Computed values

monoclinic La4SbTe2S (P2/m) | GGA-PBEsol | density of states within about 0.4 eV of the Fermi energy 0.524 states/eV per atom
monoclinic NbPd5 (C2/m), Pt-on-Pd substitution (site 2 of 3), 3.33% Pt doping | r2SCAN meta-GGA | lattice constant a 4.827 Å | b lattice parameter 8.363 Å | c lattice constant 4.788 Å | doped-site bond distance d_avg, averaged over the 12 nearest neighbours 2.781 Å | relative change in volume per atom 0.102 %
RbCu4Se3 (P4/mmm), Au substituting for Cu, 1 in 16 | HSE06 hybrid DFT | substitutional energy 0.73 eV
tetragonal Y4AsTe3 (I4/mmm), (100) surface, t_film = 6.0 Å | r2SCAN meta-GGA | E_surf 0.41 J/m2
Na2Nb2Se3S (P3m1) | mTASK (remark: doubtful) | direction-averaged hole mass m_h (harmonic mean) 0.724 m_e
C49 zirconium disilicide, (100) surface, t_film = 7.3 Å | HSE12s | E_vac − E_F 4.54 eV [experimental value: ZrSi2 (Cmcm): work function 3.95 eV]
triclinic Si3C (P-1) | GGA-PBEsol | lattice constant a 3.355 Å | b lattice parameter 6.046 Å | c lattice constant 11.70 Å
rhombohedral Sr3Lu4O9 (R3) | r2SCAN meta-GGA | lattice constant a 5.861 Å | c lattice constant 24.70 Å
L12 AuCu3, Ga-on-Cu substitution, substitution level 1/24 | GGA-PBEsol (remark: doubtful) | density of states within about 0.4 eV of the Fermi energy 0.302 states/eV per atom
monoclinic Ga7PAs5Sb (Cm), neutral antisite Ga on the As sublattice (site 3 of 5), relative to the pure elements, supercell of 42 atoms | HSE06 hybrid DFT (remark: doubtful: it includes the strain energy of another functional's geometry) | formation energy E_f 2.76 eV
rhombohedral Ta6Ru7 (R-3m), (10-11) surface, t_film = 13.1 Å | HISS (remark: doubtful: it includes the strain energy of another functional's geometry) | E_surf 2.56 J/m2
orthorhombic Ti5Ru6Sb (Immm) | GGA-PBEsol | minimum optical phonon frequency ω_min at the Γ point (imaginary modes negative) 133.2 cm-1
coesite (silica), Bi-on-Si substitution (site 2 of 2), substitution level 1/8 | r2SCAN meta-GGA | substitutional energy 7.82 eV
VMn2Ga (Fm-3m), (110) surface, 8.1 Å film | DFT-LDA (remark: doubtful) | magnetic moment per atom 0.89 μB per atom
TaW2SnS8 (P3m1), neutral Ta-on-W antisite (site 2 of 2), 36-atom cell, from the pure elements | HSE06 hybrid DFT (remark: doubtful: it includes the strain energy of another functional's geometry) | formation energy E_f -1.15 eV
tetragonal HfAuIn (I4/mmm), (110) surface, t_film = 9.5 Å | SOGGA | density of states within about 0.2 eV of the Fermi energy 0.527 states/eV per atom